First-principles data

formula & symmetry & system & functional & remark & D(E) averaged from about 0.2 eV below to about 0.2 eV above E_F [states/eV per atom] \\
\hline
AgTiBi2Te4 & P2/m, no. 10 & under an applied pressure of 2 GPa & MS1 & doubtful & 0.547 \\